{"compound": "PtHfS4", "space_group": "P2/m", "system": "-4.5% [001] uniaxial strain, lateral dimensions fixed", "method": "PBE+D3(BJ)", "remark": "doubtful", "electron effective mass m* [mₑ]": 0.41}
{"compound": "ilmenite-type manganese metastannate", "space_group": "R-3", "system": "strained +1.5% in shear between [11-20] and [0001]", "method": "PBEsol", "remark": "not the ground state; doubtful", "DOS within ~0.2 eV of E_F [states/eV per atom]": 0.037, "spin polarization P close to the Fermi level [%]": 86.56}